- InGeTe3 (P21/m): DFT (LDA) lowest optical phonon at the zone centre (negative if imaginary) 22.82 cm⁻¹
- PuRh2 (Fd-3m): DFT-HSE06 density of states within about 0.4 eV of the Fermi level 0.982 states/eV per atom, spin polarisation near the Fermi level 66.80 %, largest spin moment on one atom 4.914 μB
- BiInTe (#62): DFT-HSE06 (remark: doubtful: it includes the strain energy of another functional's geometry) formation energy -0.31 eV/atom
- YbCsI₃(001) (#62), 4.2 Å thick: DFT-r2SCAN ionization energy 3.32 eV
- CoZrMg(110) (#63), 12.4 Å thick: BEEF-vdW (remark: doubtful: it includes the strain energy of another functional's geometry) surface energy 1.68 J/m2
- Al₂Fe₃B₂(110) (#65), 8.5 Å thick: DFT-PBEsol work function 4.75 eV
- Ga₆InAs₄Sb₃ (#1), neutral vacancy on the Sb sublattice (site 1 of 3), 28-atom supercell, referenced to the pure elements: r2SCAN+rVV10 formation energy 2.78 eV
- SnCoTi₄ (#124): PET-OMat-S (machine-learned potential) volume 17.2 Å³/atom
- Mg₂SeI₂ (#164): PET-OMAD-S+D3(BJ) (machine-learned potential) volume 25.9 Å³/atom
- ordered In₀.₈Ga₀.₂N(100) (#44), 5.2 Å thick: r2SCAN+SOC ionization energy 5.24 eV
- Sc₂NO(001) (#15), 6.7 Å thick: WC (remark: doubtful: it includes the strain energy of another functional's geometry) surface energy 1.46 J/m2
- Cs2PbF6 (P-3m1): r2SCAN+SOC volume 19.9 Å³/atom
- Pt₂FeTi, (100)-oriented film, t_film ≈ 8 Å, surface ∥ parent {110}_tet: DFT (LDA) (remark: doubtful) work function 4.59 eV
- Ti5ZnGa2 (I4/mmm), (100) surface, 7.9 Å film: HISS computed band gap 0.00 eV
- AlZnMg₆ (#12), neutral antisite Mg on the Al sublattice, 32-atom supercell, referenced to the pure elements: mBEEF (remark: doubtful: it includes the strain energy of another functional's geometry) formation energy 0.11 eV
- PdZr₆Te₂ (#157), neutral antisite Pd on the Zr sublattice (12-fold site), 27-atom supercell, referenced to the pure elements: DFT-PBEsol formation energy 0.21 eV
- Co₂Mn₂SiGe(112̄0) (#187), 6.0 Å thick: DFT-PBEsol work function 4.83 eV
- Ga₇PdY₂ (#115), neutral vacancy on the Y sublattice, 30-atom supercell, referenced to the pure elements: MACE-MPA-0 (machine-learned potential) formation energy 2.77 eV
- ZrTe (P-6m2): DFT-PBEsol density of states within about 0.4 eV of the Fermi level 0.250 states/eV per atom
- ordered In₀.₆Al₀.₄P (#5): DFT-HSE06 lattice constant a 12.76 Å, lattice constant b 5.723 Å, lattice constant c 9.027 Å, β of the conventional cell 134.9 °
- Au3Ag2CuIn2 (Cm), (010) surface, 7.5 Å film: DFT-r2SCAN computed band gap 0.00 eV
- IrY₄Mg₃ (#123), Sc replacing Y (14-fold site), 1 in every 16 substituted: DFT-HSE06 density of states within about 0.4 eV of the Fermi level 0.606 states/eV per atom
- Co₂NbTe₃ (#11), 2D slab, 2 layers thick: r2SCAN+rVV10 density of states within about 0.2 eV of the Fermi level 0.351 states/eV per atom, largest spin moment on one atom 1.663 μB
- Sb₄Te₃ (#166), Zr replacing Sb (6-fold site), 1 in every 16 substituted: PET-OMat-S (machine-learned potential) substitution energy -1.53 eV
- InGa5P6 (Pmm2), Si substituting for Ga (site 3 of 3), 1 in 10: DFT (LDA) (remark: doubtful: it includes the strain energy of another functional's geometry) substitution energy 1.21 eV
- Mg3ZnAl3 (P63/m), Ga substituting for Al, 1 in 12: r2SCAN+SOC (remark: doubtful) density of states within about 0.4 eV of the Fermi level 0.350 states/eV per atom
- RhNiF₆(101̄0) (#148), 5.7 Å thick: DFT (LDA) net magnetic moment 0.37 μB/atom
- Ag₂ThNa₂Se₄(001) (#12), 6.9 Å thick: SevenNet-0 (machine-learned potential) surface energy 0.15 J/m2
- Nb₈B₄Sn₂SeS (#44): DFT-r2SCAN energy of mixing from Nb4B2SnS and Nb4B2SnSe in the P-6m2 structure 3.607 meV/atom
- PtPdCu6 (P4/mmm), neutral Pt vacancy, 32-atom cell, from the pure elements: DFT-r2SCAN formation energy 1.99 eV
- Ga₂Cu₂NiPdZr₂ (#115), neutral vacancy on the Cu sublattice (14-fold site), 32-atom host supercell: DFT-HSE06 density of states within about 0.4 eV of the Fermi level 0.325 states/eV per atom
- HfScP₂ (#166): MS0 density of states within about 0.2 eV of the Fermi level 0.333 states/eV per atom, mean Fermi velocity 7.152 10⁵ m/s